DFT results

PET-OMat-S+D3(BJ) (machine-learned potential) gives chalcopyrite ZnSnAs2 (ε_[001] = -0.8%, uniaxial) an energy relative to the unstrained cell of 0.232 meV/atom and a uniaxial stress, positive in tension of -0.378 GPa.